First-principles data

Formula	Space group	Functional	Colour CIELAB (L*)	Colour CIELAB (a*)	Colour CIELAB (b*)	Colour CIELAB (C*)
Ti4CSe5	C2/m	DFT-r2SCAN	68	6	8	10
Ti3C2 MXene	P63/mmc	DFT-r2SCAN	74	5	4	6
Ni2PdZn4	I4/mmm	DFT-r2SCAN	81	3	11	11
BaPt2Au	R-3m	DFT-r2SCAN	75	5	7	9
Sc5Cu2Al4	Pbam	DFT-r2SCAN	79	-1	3	3
Ca2Ni12Si7	P-6	DFT-r2SCAN	77	-1	4	4
Zr3Mn2Ga	P4/mmm	DFT-r2SCAN	81	-2	9	9
V5Ru6Ir	Immm	DFT-r2SCAN	85	1	-2	2
Mn2P	P4/nmm	DFT-r2SCAN	78	-1	5	5
Pr2Ir3Ge5	Ibam	DFT-r2SCAN	71	1	0.00	1
MgZnIn	P63/mmc	DFT-r2SCAN	93	2	-1	2
TaNiPt4	Cmmm	DFT-r2SCAN	82	5	0.00	5